Simulation summary

Compound; Case; Method; Remark; Standard Gibbs free energy change at 25 °C [kJ mol⁻¹]
the aqueous conversion of [Mn(C10H12N2O8)(H2O)]²⁻ (pentagonal bipyramidal, sextet, ligand bound by 2 amine N and 4 carboxyl O) to [Mn(C10H12N2O8)]²⁻ (octahedral, sextet, ligand bound by 2 amine N and 4 carboxyl O); "balanced by liquid water; ligand, in any protonation state: ethylenediaminetetraacetate"; PBE0-D3(BJ)/SMD//B3LYP-D4 with no outer waters; not checked against measurements; -5.7